{"formula": "trigonal TiNi3Zn2(10-10) slab", "sg": "P-3m1", "case": "d_slab = 7.1 Å", "xc": "HISS", "remark": "doubtful: it includes the strain energy of another functional's geometry", "specific surface energy [J m-2]": 2.07}
{"formula": "tetragonal ScZrRuGa(110) slab", "sg": "P4mm", "case": "d_slab = 6.9 Å", "xc": "DFT (PBEsol)", "specific surface energy [J m-2]": 1.82}
{"formula": "orthorhombic UPb2(100) slab", "sg": "Cmmm", "case": "d_slab = 6.7 Å", "xc": "SevenNet-0 (machine-learned potential)", "specific surface energy [J m-2]": 0.37}
{"formula": "Ag4CuIn", "sg": "P4/mmm", "case": "(110) surface, 4.2 Å film", "xc": "r2SCAN+D3(BJ)", "specific surface energy [J m-2]": 1.24}